DFT results

Calculations on trigonal AsTi6 in P-31m with r2SCAN yield an average DOS within approximately ±0.2 eV of the Fermi level of 0.549 states/eV per atom. With PBEsol, we obtain for HfZrTa2N4 in Pmm2 a compression modulus of 314 GPa. Calculations on In2NAs in P-4m2 (-0.8% biaxial strain in the (001) plane) with PET-OMAD-S (machine-learned potential) yield a cell volume per atom of 21.1 Å^3/atom. With PBEsol, we obtain for tetragonal AgGaSe4Zn2 in I-42m (-1.2% [110] uniaxial strain) (remark: without LO-TO splitting) an ω_max(Γ) of 249 cm-1. Calculations on hexagonal strontium monotelluride (SrTe) in P63/mmc (under 1.5 GPa) with PBEsol yield a cell volume per atom of 35.3 Å^3/atom. With PBEsol, we obtain for RuRhInSn in F-43m an average DOS within approximately ±0.2 eV of the Fermi level of 0.547 states/eV per atom, an average band velocity magnitude at EF of 3.606 10⁵ m/s, a GH of 55.97 GPa, an isotropic Young's modulus in the Voigt–Reuss–Hill (VRH) scheme of 152.3 GPa, a C11 of 234.6 GPa and a C12 of 155.7 GPa. Calculations on TiReSi in P-62m with TPSS yield an average DOS within approximately ±0.2 eV of the Fermi level of 0.261 states/eV per atom. Calculations on trigonal Al2BaGa2O8Sr in P-3 (biaxially strained by +1% in the (0001) plane, cell otherwise fixed) with PBEsol yield a softest optical mode frequency at q = 0 (negative if unstable) of 42.62 cm-1, an average high-frequency dielectric constant of 3.315, a polarization-averaged long-wavelength refractive index of 1.821 and an optical anisotropy Δn (ne − no) of -0.056. Calculations on InGaAl3As5 in R3m with HISS yield a calculated minimum vertical band gap of 1.637 eV. Calculations on orthorhombic As4GaIn4P in Imm2 with r2SCAN+SOC (remark: doubtful: the gap is so narrow that the bands may be inverted) yield a hole effective mass (harmonic mean over directions) of 0.047 m_0. With HSE06, we obtain for ZrSn2CuN in P4/mmm a calculated energy gap of 0.00 eV. Calculations on trigonal Cd3HgSe6Zn2 in P3m1 with PBEsol yield a compression modulus of 55 GPa.